DFT results

Task: estimate the rev-vdW-DF2 result for WGeSi (space group I4mm).
Answer: electronic density of states near the Fermi level (within about 0.4 eV) 0.215 states/eV per atom

Task: estimate the rev-vdW-DF2 result for Ge3PbSSeTe2 (space group Pm).
Answer: calculated density 6.195 g cm⁻³, average nearest-neighbor distance ⟨dNN⟩ 2.619 angstrom, unit-cell edge length a 4.396 angstrom, lattice parameter b 4.131 angstrom, lattice parameter c 11.68 angstrom and average distance from Se to the nearest atom 2.537 angstrom

When the (110) surface of GaP (F-43m) is measured, the surface energy is 1.9 J/m² (zinc-blende, (110) face).
Task: estimate the PBEsol result for the (110) face of GaP (11.5 Å thick).
Answer: surface energy 0.9 J/m2

Q: What does LDA give for the (110) face of antifluorite Na2Se (4.8 Å thick)?
A: The IP is 4.6 eV.

Task: estimate the r²SCAN result for the neutral titanium vacancy (VTi) in SiTi (space group Cmmm) (supercell of 32 atoms, under silicon-rich conditions).
Answer: formation enthalpy 0.5 eV

Task: estimate the PBE result for the (001) surface of MoCoSi (space group Pnma) (10.4 Å film).
Answer: electronic density of states near the Fermi level (within about 0.2 eV) 0.931 states/eV per atom

Q: What does PBEsol give for gallium at the germanium position (GaGe) (site 2 of 2) in GeSi7 (space group Pm) (on 1 of 4 sublattice sites) (remark: doubtful)?
A: The mean dopant-site bond length (CN = 4) is 2.391 angstrom.

When MgO3Si (enstatite, Pbca) is measured, the band gap is 8.8 eV (300 K, normal-incidence specular reflectance).
Task: estimate the PBE+D3 result for HT-clinoenstatite MgO3Si.
Answer: calculated energy gap 4.7 eV